Simulation summary

r²SCAN run on Ru8CuAl7 (I4/mmm), +0.5% biaxial strain in the (001) plane finished: volume = 13.3 Å³/atom
PBE+U run on magnesium manganese fluoride MgMn2F8 (I422) finished: volume = 12.5 Å³/atom
GW (G₀W₀@PBE) run on MgZnO2 (R-3m) finished: calculated band gap = 4.53 eV; vs experimental value: Mg0.5Zn0.5O (alloy): band gap = 4.5 eV (film)
r²SCAN run on Pt5Ir3Si8 (Pm), at 4.5 GPa finished: density of states within about 0.4 eV of the Fermi level = 0.169 states/eV per atom
HSE run on GeBi2Sb2I2 (R-3m) finished: calculated band gap = 0.43 eV
GGA-PBEsol run on copper cadmium zinc oxide Cu2CdZnO4 (P4/mmm) finished: density = 7.389 g/cm³, mean distance to the nearest neighbour = 2.179 Å, lattice constant a = 4.357 Å, lattice constant c = 4.366 Å, mean distance from the Cu site to its 6 nearest neighbours = 2.180 Å
r²SCAN+D3(BJ) run on zinc tin oxide ZnSn3O4 (I4mm) finished: hole mass (harmonic mean over directions) = 1.010 m_e
MACE-MPA-0 (machine-learned potential) run on TiMo (R-3m) finished: energy relative to the Cmmm structure = 226.3 meV/atom
r²SCAN run on lead titanium tin oxide PbTi2SnO6 (P4/mmm), at 6 GPa (remark: doubtful) finished: mean electron effective mass = 0.69 m_e
GGA-PBEsol run on scandium yttrium nitride ScYN2 (P4/mmm) finished: lowest optical phonon at the zone centre (negative if imaginary) = -133.9 cm⁻¹
GGA-PBEsol run on Ca2Y2CBi2 (P-6m2) finished: formation energy = -0.36 eV/atom
PET-OMat-S (machine-learned potential) run on CuTe, sheet, +3% biaxial strain in its plane (remark: without LO-TO splitting) finished: highest zone-center phonon frequency = 180 cm-1